First-principles data

At the r2SCAN meta-GGA level, Ni<sub>2</sub>Pd<sub>5</sub>Sb(116) surface [I4/mmm] shows a surface energy of 1.35 J m⁻².

At the r²SCAN+rVV10 level, As<sub>4</sub>GaInMn<sub>3</sub> [P3m1] shows an enthalpy of formation of -0.36 eV atom⁻¹.

According to the RPA on formation and cohesion (on r²SCAN's orbitals), VN [P63/mmc] has a RPA energy of formation ΔE<sub>f</sub> of -1.09 eV atom⁻¹. Experimentally, VN (Fm-3m) has a formation enthalpy of -217.2 kJ/mol, or -1.126 eV/atom (298 K).

At the r2SCAN meta-GGA level, HRu<sub>3</sub> [P6<sub>3</sub>22] shows a rigidity modulus of 183 GPa and a modulus of elasticity in tension of 463 GPa.

According to DFT (PBEsol), TiTa3O8 [Immm] has a compression modulus of 241 GPa.

At the r2SCAN meta-GGA level, BaCoN [Pnma] shows a density of 5.62 g/cm3, an energy relative to the most stable decomposition products of -71 meV atom⁻¹ and a cohesive energy per atom of 4.40 eV atom⁻¹.

At the G₀W₀@r²SCAN level, TlGaSe2 [I4/mcm] (start: r²SCAN) shows a minimum over k of E<sub>c</sub>(k) − E<sub>v</sub>(k) in r2SCAN-based G0W0 of 1.46 eV and a G₀W₀/r²SCAN gap difference E<sub>g</sub>(direct) − E<sub>g</sub>(fundamental) of 0.00 eV.

At the r²SCAN+rVV10 level, BiHg3Se3SBr [P63mc] shows a compression modulus of 32 GPa.

According to r2SCAN meta-GGA, Be2GeON2 [Cmc21] has an average volume per atom of 8.5 Å^3/atom.

According to r²SCAN+rVV10, Ni3PdSb3 [P63/mmc] has an enthalpy of formation of -0.05 eV atom⁻¹.

At the r²SCANh level, AlGaLi<sub>6</sub>Mg<sub>6</sub>P<sub>8</sub> [F-43m] shows a calculated band gap of 2.55 eV.

At the r2SCAN meta-GGA level, Al<sub>4</sub>Pt<sub>2</sub>Sc [R-3m] shows an enthalpy of formation of -1.02 eV atom⁻¹.

At the r²SCAN+rVV10 level, MnSb<sub>2</sub>Se<sub>5</sub> [P2<sub>1</sub>/m] shows an enthalpy of formation of -0.39 eV atom⁻¹.

According to the RPA on formation and cohesion (on r²SCAN's orbitals), RuSeZr [F-43m] (remark: from hcp Zr) has a RPA energy of formation ΔE<sub>f</sub> of -0.70 eV atom⁻¹.

According to r²SCAN+rVV10, Na3AcBi2Se6 [C2/m] has an average volume per atom of 27.6 Å^3/atom.

At the r²SCAN+rVV10 level, the (110) surface of HgSnAs2 [I-42d] shows a surface energy of 0.59 J m⁻².